Calculated properties

Q: What does DFT-r2SCAN give for the sodium copper sulfide NaCuS [P4/nmm] (non-spin-polarized)?
A: The volume is 16.6 Å³/atom.

Q: What does r2SCAN+rVV10 give for Pd2SeCl2 [Imm2]?
A: The magnetic moment is 0.00 μB/atom.

Task: estimate the DFT-r2SCAN result for Al2Si2O7 [P-1].
Answer: density 3.22 g/cm³, energy above competing phases 35 meV/atom and cohesive energy 6.43 eV/atom
In experiments on Al2Si2O7 (metakaolinite), the density is 2.6 g/cm³ (298 K).

Task: estimate the the learned potential PET-OMATPES, at its own relaxed structure and not DFT's result for K2CoBr3F [Cm].
Answer: volume in a learned potential, at its own relaxed structure 34.45 Å³ per atom, formation energy in a learned potential, at its own relaxed structures -1.737 eV per atom and energy above rivals in a learned potential, at its own relaxed structures 65 meV per atom

Q: What does DFT-HSE06 give for the rubidium cadmium bromide RbCdBr3 [Pnma]?
A: The computed band gap is 4.10 eV.

Task: estimate the DFT-r2SCAN result for NiBeSi [Pnma] (no spin).
Answer: density 5.24 g/cm³, cohesive energy 4.66 eV/atom and states at Fermi level 0.25 per eV per atom

Q: What does r2SCAN+D4 give for C3H3N3Cl4 [C2]?
A: The volume is 16.2 Å³/atom.

Q: What does DFT-r2SCAN give for the Rh-Pb compound RhPb2 [Fddd]?
A: The formation energy is -0.09 eV/atom.

Q: What does r2SCAN+rVV10 give for Tl2Pt3S4 [C2/m]?
A: The volume is 22.2 Å³/atom.

Task: estimate the DFT-PBE result for the cesium strontium manganese selenide Cs4SrMnSe4 [I222].
Answer: formation energy -1.17 eV/atom

Q: What does DFT-r2SCAN give for KTaV2O8 [P-3m1] (no spin)?
A: The density is 3.82 g/cm³ and the cohesive energy is 6.13 eV/atom.

Q: What does DFT-r2SCAN give for the Rh-In-Al compound Rh2InAl [P4/mmm]?
A: The magnetic moment is 0.00 μB/atom.